First-principles data

At the LAK on r2SCAN geometries level, an O atom (bonded to 1 In and 3 Zn; 2.62 Å from the defect) at interstitial H (charge +1; as a hydroxyl; nearest metals Zn at 2.5 Å, Zn at 2.5 Å, Zn at 2.5 Å, In at 2.7 Å and In at 2.8 Å) in amorphous In-Zn oxide (In:Zn = 1:1) (remark: such values missed their lab check; a learned potential made the glass; includes a lasting rearrangement of the glass) shows a ¹⁷O QCC (C_Q) of 2.17 MHz.
According to r²SCAN, an O atom (bonded to 4 In; 3.51 Å from the defect) at an O vacancy (charge 0; the missing O was bonded to 2 In and 2 Ga; nearest metals Ga at 1.5 Å, Ga at 1.7 Å, In at 2.5 Å, In at 2.7 Å and In at 3.6 Å) in amorphous oxide of In and Ga in the atomic ratio 3:1 (remark: such values missed their lab check; a learned potential made the glass) has a ¹⁷O QCC (C_Q) of -1.61 MHz and an EFG tensor asymmetry of 0.31.
According to r²SCAN, an O atom (bonded to 1 In and 3 Zn at 1.97 to 2.29 Å) in amorphous oxide of In and Zn in the atomic ratio 5:1 (quenched sample no. 6, free of defects) (remark: such values missed their lab check; a learned potential made the glass) has a ¹⁷O QCC (C_Q) of -1.03 MHz and an EFG tensor asymmetry of 0.43.
According to r²SCAN, an O atom (bonded to 2 Ga and 2 Zn at 1.88 to 2.03 Å) in amorphous oxide of Ga and Zn in the atomic ratio 1:1 (quenched sample no. 3, free of defects) (remark: such values missed their lab check; a learned potential made the glass) has a ¹⁷O QCC (C_Q) of 1.48 MHz and an EFG tensor asymmetry of 0.62.
At the HSE06 on r2SCAN geometries level, an O atom (bonded to 1 Ga and 3 Zn at 1.92 to 2.11 Å) in amorphous oxide of Ga and Zn in the atomic ratio 1:5 (quenched sample no. 6, free of defects) (remark: such values missed their lab check; a learned potential made the glass) shows a ¹⁷O QCC (C_Q) of -3.02 MHz.
At the LAK on r2SCAN geometries level, an O atom (bonded to 2 In and 1 Ga; 3.58 Å from the defect) at an O vacancy (charge +2; the missing O was bonded to 3 In and 1 Zn; nearest metals Zn at 2.1 Å, In at 2.3 Å, In at 2.4 Å, In at 2.6 Å and Ga at 3.8 Å) in amorphous In-Ga-Zn oxide (In:Ga:Zn = 3:1:1) (remark: such values missed their lab check; a learned potential made the glass) shows a ¹⁷O QCC (C_Q) of 4.70 MHz.
At the HSE06 on r2SCAN geometries level, an O atom (bonded to 3 Ga; 2.46 Å from the defect) at an O vacancy holding two H (charge 0; as two H on metals; the missing O was bonded to 3 Ga; nearest metals Ga at 1.6 Å, Ga at 2.0 Å, Ga at 2.1 Å, Ga at 3.0 Å and Ga at 3.6 Å) in amorphous Ga2O3 (remark: such values missed their lab check; a learned potential made the glass) shows a ¹⁷O QCC (C_Q) of 5.70 MHz.
According to HSE06 on r2SCAN geometries, an O atom (bonded to 3 In and 1 Ga at 1.94 to 2.21 Å) in amorphous In-Ga-Zn oxide (In:Ga:Zn = 10:1:1) (defect-free, quenched sample 6) (remark: such values missed their lab check; a learned potential made the glass) has a ¹⁷O QCC (C_Q) of -2.10 MHz.
At the HSE06 on r2SCAN geometries level, an O atom (bonded to 3 In and 1 Ga at 1.89 to 2.37 Å) in amorphous In-Ga-Zn oxide (In:Ga:Zn = 3:2:1) (defect-free, quenched sample 7) (remark: such values missed their lab check; a learned potential made the glass) shows a ¹⁷O QCC (C_Q) of 3.86 MHz.
At the LAK on r2SCAN geometries level, an O atom (bonded to 3 Ga; 3.64 Å from the defect) at an O vacancy holding two H (charge +2; as one H on metal and a hydroxyl; the missing O was bonded to 2 Ga and 1 Zn; nearest metals Ga at 1.8 Å, Ga at 2.1 Å, Zn at 2.5 Å, Ga at 2.9 Å and Ga at 3.1 Å) in amorphous oxide of Ga and Zn in the atomic ratio 5:1 (remark: such values missed their lab check; a learned potential made the glass) shows a ¹⁷O QCC (C_Q) of 5.12 MHz.
According to HSE06 on r2SCAN geometries, an O atom (bonded to 1 In and 2 Ga; to 2 Ga without the defect; 3.12 Å from the defect) at an O vacancy (charge +2; the missing O was bonded to 1 In and 2 Zn; nearest metals Zn at 2.0 Å, In at 2.0 Å, Zn at 2.1 Å, Ga at 3.5 Å and In at 3.7 Å) in a-In–Ga–Zn–O with cation ratio In:Ga:Zn = 1:2:1 (remark: such values missed their lab check; a learned potential made the glass; includes a lasting rearrangement of the glass) has a ¹⁷O QCC (C_Q) of 4.79 MHz.
According to HSE06 on r2SCAN geometries, an O atom (bonded to 2 In and 2 Zn; 3.24 Å from the defect) at an O vacancy holding one H (charge +1; as H on metal; the missing O was bonded to 2 In and 2 Zn; nearest metals In at 1.9 Å, Zn at 2.0 Å, Zn at 2.2 Å, In at 3.0 Å and Ga at 3.0 Å) in a-In–Ga–Zn–O with cation ratio In:Ga:Zn = 1:1:4 (remark: such values missed their lab check; a learned potential made the glass) has a ¹⁷O QCC (C_Q) of -2.45 MHz.
At the LAK on r2SCAN geometries level, an O atom (bonded to 1 In, 1 Ga and 2 Zn; 3.71 Å from the defect) at interstitial H (charge +1; as a hydroxyl; nearest metals Zn at 2.4 Å, Zn at 2.5 Å, In at 2.5 Å, Ga at 2.7 Å and In at 2.7 Å) in amorphous In-Ga-Zn oxide (In:Ga:Zn = 2:1:3) (remark: such values missed their lab check; a learned potential made the glass; includes a lasting rearrangement of the glass; the sign means little, as η is near 1) shows a ¹⁷O QCC (C_Q) of -3.10 MHz.
According to r²SCAN, an O atom (bonded to 2 Ga and 1 Zn; 3.87 Å from the defect) at interstitial H (charge +1; as a hydroxyl; nearest metals Zn at 2.4 Å, Ga at 2.4 Å, Ga at 2.5 Å, Zn at 2.6 Å and Ga at 2.7 Å) in amorphous oxide of Ga and Zn in the atomic ratio 2:1 (remark: such values missed their lab check; a learned potential made the glass) has a ¹⁷O QCC (C_Q) of 4.65 MHz and an EFG tensor asymmetry of 0.75.
According to HSE06 on r2SCAN geometries, an O atom (bonded to 1 In and 2 Ga; 3.69 Å from the defect) at an O vacancy (charge 0; the missing O was bonded to 3 Ga; nearest metals Ga at 1.6 Å, Ga at 1.7 Å, Ga at 2.3 Å, Ga at 2.9 Å and Ga at 3.1 Å) in amorphous oxide of In and Ga in the atomic ratio 1:2 (remark: such values missed their lab check; a learned potential made the glass; the sign means little, as η is near 1) has a ¹⁷O QCC (C_Q) of 4.84 MHz.
At the HSE06 on r2SCAN geometries level, an O atom (bonded to 1 In, 1 Ga and 2 Zn; 3.59 Å from the defect) at interstitial H (charge -1; as a hydroxyl; nearest metals Zn at 2.4 Å, In at 2.7 Å, In at 3.1 Å, Ga at 3.1 Å and Ga at 3.2 Å) in a-In–Ga–Zn–O with cation ratio In:Ga:Zn = 4:1:1 (remark: such values missed their lab check; a learned potential made the glass; it may ionize in a larger cell; metals trap two of the electrons, and in HSE06 such forms are almost never as stable as charge +1; includes a lasting rearrangement of the glass; the sign means little, as η is near 1) shows a ¹⁷O QCC (C_Q) of -2.83 MHz.
According to r²SCAN, an O atom (bonded to 2 In and 2 Zn at 1.92 to 2.18 Å) in a-In–Ga–Zn–O with cation ratio In:Ga:Zn = 5:1:3 (quenched sample no. 5, free of defects) (remark: such values missed their lab check; a learned potential made the glass) has a ¹⁷O QCC (C_Q) of -1.07 MHz and an EFG tensor asymmetry of 0.74.
At the r²SCAN level, an O atom (bonded to 1 In and 3 Zn at 1.96 to 2.16 Å) in amorphous In-Ga-Zn oxide (In:Ga:Zn = 2:1:2) (defect-free, quenched sample 6) (remark: such values missed their lab check; a learned potential made the glass) shows a ¹⁷O QCC (C_Q) of 3.26 MHz and an EFG tensor asymmetry of 0.38.
At the HSE06 on r2SCAN geometries level, an O atom (bonded to 2 In and 2 Zn at 1.90 to 2.26 Å) in amorphous oxide of In and Zn in the atomic ratio 1:2 (quenched sample no. 4, free of defects) (remark: such values missed their lab check; a learned potential made the glass) shows a ¹⁷O QCC (C_Q) of 2.98 MHz.
According to HSE06 on r2SCAN geometries, an O atom (bonded to 1 In and 2 Ga; 1.86 Å from the defect) at interstitial H (charge +1; as a hydroxyl; nearest metals Ga at 2.4 Å, Ga at 2.4 Å, Ga at 2.7 Å, In at 3.1 Å and Ga at 3.1 Å) in amorphous In-Ga-Zn oxide (In:Ga:Zn = 1:4:1) (remark: such values missed their lab check; a learned potential made the glass) has a ¹⁷O QCC (C_Q) of 4.49 MHz.
At the r²SCAN level, an O atom (bonded to 1 In and 2 Ga; to 2 In and 1 Ga without the defect; 3.24 Å from the defect) at interstitial H (charge +1; as a hydroxyl; nearest metals Ga at 2.5 Å, In at 2.6 Å, Ga at 2.6 Å, Ga at 2.7 Å and In at 2.8 Å) in amorphous oxide of In and Ga in the atomic ratio 1:1 (remark: such values missed their lab check; a learned potential made the glass; includes a lasting rearrangement of the glass) shows a ¹⁷O QCC (C_Q) of 5.16 MHz and an EFG tensor asymmetry of 0.21.
At the HSE06 on r2SCAN geometries level, an O atom (of a hydroxyl; neighbours In at 2.21 Å (which has 6 O), In at 2.23 Å (5 O); H at 0.986 Å; 0.99 Å from the defect) at an O vacancy holding two H (charge +2; as one H on metal and a hydroxyl; the missing O was bonded to 4 In; nearest metals In at 1.9 Å, In at 2.0 Å, In at 2.4 Å, In at 2.6 Å and In at 3.3 Å) in amorphous oxide of In and Zn in the atomic ratio 2:1 (remark: such values missed their lab check; a learned potential made the glass; includes a lasting rearrangement of the glass) shows a ¹⁷O QCC (C_Q) of 6.01 MHz and an EFG tensor asymmetry of 0.66.
At the HSE06 on r2SCAN geometries level, an O atom (bonded to 1 In and 2 Ga at 1.81 to 2.31 Å) in amorphous oxide of In and Ga in the atomic ratio 1:5 (quenched sample no. 6, free of defects) (remark: such values missed their lab check; a learned potential made the glass) shows a ¹⁷O QCC (C_Q) of 5.04 MHz.
At the r²SCAN level, an O atom (bonded to 2 Ga and 1 Zn at 1.81 to 1.92 Å) in a-In–Ga–Zn–O with cation ratio In:Ga:Zn = 1:1:2 (quenched sample no. 8, free of defects) (remark: such values missed their lab check; a learned potential made the glass) shows a ¹⁷O QCC (C_Q) of 3.56 MHz and an EFG tensor asymmetry of 0.89.
According to HSE06 on r2SCAN geometries, an O atom (bonded to 2 In and 2 Zn; to 3 In and 1 Zn without the defect; 3.18 Å from the defect) at an O vacancy holding one H (charge -1; as H on metal; the missing O was bonded to 4 Zn; nearest metals Zn at 1.8 Å, Zn at 1.9 Å, Zn at 2.1 Å, Zn at 2.1 Å and Ga at 3.5 Å) in a-In–Ga–Zn–O with cation ratio In:Ga:Zn = 5:1:6 (remark: such values missed their lab check; a learned potential made the glass; it may ionize in a larger cell; metals trap two of the electrons, and in HSE06 such forms are almost never as stable as charge +1) has a ¹⁷O QCC (C_Q) of -2.73 MHz.
According to r²SCAN, an O atom (bonded to 4 In; 3.41 Å from the defect) at an O vacancy with one H 2.5 Å away (charge -1; as H on metal; the missing O was bonded to 3 In; the metals nearest to the vacant site are In at 1.7 Å, In at 2.0 Å, In at 2.5 Å, In at 3.3 Å and In at 4.0 Å) in amorphous In2O3 (remark: such values missed their lab check; a learned potential made the glass; it may ionize in a larger cell; metals trap two of the electrons, and in HSE06 such forms are almost never as stable as charge +1) has a ¹⁷O QCC (C_Q) of -1.41 MHz and an EFG tensor asymmetry of 0.81.
According to r²SCAN, an O atom (bonded to 1 In and 3 Zn at 1.95 to 2.22 Å) in amorphous oxide of In and Zn in the atomic ratio 1:5 (quenched sample no. 3, free of defects) (remark: such values missed their lab check; a learned potential made the glass) has a ¹⁷O QCC (C_Q) of -2.15 MHz and an EFG tensor asymmetry of 0.26.
According to HSE06 on r2SCAN geometries, an O atom (bonded to 2 In and 1 Zn; 2.59 Å from the defect) at an O vacancy with one H 2.4 Å away (charge -1; as H on metal; the missing O was bonded to 2 In, 1 Ga and 1 Zn; the metals nearest to the vacant site are In at 1.7 Å, Ga at 1.9 Å, Zn at 2.3 Å, In at 2.6 Å and Zn at 3.4 Å) in a-In–Ga–Zn–O with cation ratio In:Ga:Zn = 1:3:6 (remark: such values missed their lab check; a learned potential made the glass; it may ionize in a larger cell; metals trap two of the electrons, and in HSE06 such forms are almost never as stable as charge +1) has a ¹⁷O QCC (C_Q) of 4.37 MHz.
According to HSE06 on r2SCAN geometries, an O atom (bonded to 2 In and 2 Ga at 1.86 to 2.47 Å) in a-In–Ga–Zn–O with cation ratio In:Ga:Zn = 2:3:1 (quenched sample no. 8, free of defects) (remark: such values missed their lab check; a learned potential made the glass) has a ¹⁷O QCC (C_Q) of -3.19 MHz.
According to HSE06 on r2SCAN geometries, an O atom (bonded to 1 In and 3 Zn at 1.93 to 2.19 Å) in amorphous oxide of In and Zn in the atomic ratio 1:3 (quenched sample no. 6, free of defects) (remark: such values missed their lab check; a learned potential made the glass) has a ¹⁷O QCC (C_Q) of 3.02 MHz.